Calculated properties

## (0001) surface of fluorinated α-Al₂O₃, 15.3 F atoms/nm², reaction AlBr2* + F* + HBr(g) → AlBr3* + HF(g) at a top Al atom (originally bonded to 3 O and 3 F), 1.37 nm² surface cell
RPBE//r2SCAN+rVV10 results
remark: not checked against measurements; a state may be metastable
energy change on ligand uptake: -0.31 eV

## amorphous-phase GaF₃, reaction Ga(CH3)* + F* + Al(CH3)3(g) → Ga(CH3)2* + AlF(CH3)2(g) at a top Ga atom (originally bonded to 5 F), 1.39 nm² surface cell
RPBE//r2SCAN+rVV10 results
remark: not checked against measurements; a state may be metastable; one site of one small amorphous model
energy change on ligand uptake: -0.10 eV

## fluorinated monoclinic HfO2(-111), with 18.3 F per nm², reaction Hf(NMe2)* + F* + Ga(NMe2)3(g) → Hf(NMe2)2* + GaF(NMe2)2(g) at a top Hf atom (originally bonded to already come out onto the surface, 6.3 Å from its site, and has 6 F), in a rebuilt form of the surface, 1.31 nm² cell
RPBE//r2SCAN+rVV10 results
remark: not checked against measurements; the surface has many rebuilt forms, and lower ones may exist; the surface is metastable, as it has a lower form
energy change on ligand uptake: 0.77 eV

## clean In₂O₃(111), bixbyite (D5_3) structure, reaction InCl3* + NMe3(g) → InCl3(NMe3)* at a top In atom (originally bonded to 5 O), 1.78 nm² surface cell
rev-vdW-DF2//r2SCAN+rVV10 results
remark: not checked against measurements; a state may be metastable; the last uptake includes an O atom's return to its site
energy change on ligand uptake: -1.05 eV